First-principles data

| compound | case | functional | remark | F-H bond length in the transition state (breaking bond) [Å] | magnitude of the imaginary vibrational wavenumber at the saddle point, slab kept rigid [1/cm] | q_Bader(ads) at the TS [e] | ZPE(TS) − ZPE(reactant state) [eV] |
|---|---|---|---|---|---|---|---|
| dissociation of adsorbed HF into adsorbed F and H on Al-terminated RuAl(100) precovered with 14.9 F per nm² | surface cell area 1.07 nm² | rev-vdW-DF2 | the surface itself rearranges; the layer rearranges into a higher form than its reference, and a lower one may exist | 1.05 | 286 | -0.28 | -0.08 |
| F–H bond scission of HF* to F* + H* over Pt(111) | - | rev-vdW-DF2 | - | 1.50 | 433 | -0.30 | -0.08 |